Simulation summary

With r2SCAN, we obtain for RbHo(SeO4)2 in P-3 an electron mass m* in the basal (ab) plane of 0.59 mₑ and an electron effective mass along c of 0.68 mₑ.

With r2SCAN, we obtain for SrRhAgGe in P4/nmm an atomic volume of 22.9 Å³/atom.